According to r2SCAN+rVV10, RbCaPu₂Cl₈ (space group P2/m) has a volume of 30.9 Å³/atom.
At the r2SCAN meta-GGA level, Sr₁₄Nb₆O₂₉ (space group P1) shows an energy above hull of 56 meV/atom, a cohesive energy of 6.09 eV/atom and a density of 4.86 g/cm³.
At the r2SCAN with spin–orbit coupling level, C₁₀H₁₃NO₅Rh (space group P1̄) shows a valence spin splitting of 0.00 meV, a valence spin splitting coefficient α of 0.00 eV Å, a conduction spin splitting of 0.00 meV and a conduction spin splitting coefficient α of 0.00 eV Å.
According to r2SCAN meta-GGA, TaPt₁₂Sn₃ (space group P4/mmm) has a permittivity at 633 nm (ε1) of 14 and a permittivity at 633 nm (ε2) of 35.